## (111) surface of silicon with one F atop every top-layer Si atom, etch step (*Si)3Si• + Br2(g) → (*Si)3SiBr + Br(g) (the dangling bond taking Br from Br2), 1.15 nm² surface cell
r2SCAN+rVV10 results
remark: without the halogen atom's spin-orbit coupling
zero-point correction to the adsorption energy before reaction: 0.01 eV
zero-point correction to the reaction energy (from the separated reactants to the separated products): 0.01 eV